We ran PBEsol on HSE06 bands + SOC on positive charge carriers (holes) in chalcopyrite silver aluminum sulfide (space group I-42d) (remark: At their thermal speed the carriers would travel less than 0.5 nm between collisions, so transport in bands, which the calculation assumes, doesn't hold) and found that its highest phonon energy ħω_max is 61 meV.
We ran r²SCAN on Sc4Bi3Se (space group Cmmm) and found that its highest phonon energy ħω_max is 30 meV.
When Pt2In3 (space group P-3m1) is calculated with r²SCAN, the highest phonon energy ħω_max is 23 meV.
We ran r²SCAN on Hf2Au (space group I4/mmm) and found that its highest phonon energy ħω_max is 21 meV.
When CaMg5Ga2 (space group Immm) is calculated with r²SCAN, the highest phonon energy ħω_max is 38 meV.
When Pd3Bi2S2 (space group I2_13) is calculated with r²SCAN, the highest phonon energy ħω_max is 40 meV.
We ran PBEsol + SOC on KAu5 (space group P6/mmm) and found that its highest phonon energy ħω_max is 24 meV.
We ran r²SCAN on HfZn2Sn (space group P4/mmm) and found that its highest phonon energy ħω_max is 26 meV.
We ran PBEsol + SOC on YPt4Au (space group F-43m) and found that its highest phonon energy ħω_max is 32 meV.
We ran r²SCAN on Ti3Mn2Ag (space group P4/mmm) and found that its highest phonon energy ħω_max is 44 meV.
We ran r²SCAN on Ti2Si (space group I4/mcm) and found that its highest phonon energy ħω_max is 56 meV.
We ran r²SCAN on YbPb (space group P4/mmm) and found that its highest phonon energy ħω_max is 14 meV.
We ran r²SCAN on La5P4S (space group Immm) and found that its highest phonon energy ħω_max is 35 meV.
We ran r²SCAN on MgNi2Sn (space group Fm-3m) and found that its highest phonon energy ħω_max is 36 meV.
When CsCl-type LaIn (space group Pm-3m) is calculated with r²SCAN, the highest phonon energy ħω_max is 19 meV.
When holes in zinc-blende GaAs (space group F-43m) is calculated with PBEsol on HSE06 bands + SOC, the highest phonon energy ħω_max is 35 meV.